Simulation summary

The (110) surface plane of calcium oxide (CaO) (Fm-3m, No. 225) (15.2 Å thick slab, relaxed (1×1) surface cell, cleaved between planes 1.69 Å apart, both surfaces terminated by Ca and O) was studied in r²SCAN (remark: may be a surface state), where its binding energy of the highest occupied state relative to the vacuum level equals 3.76 eV.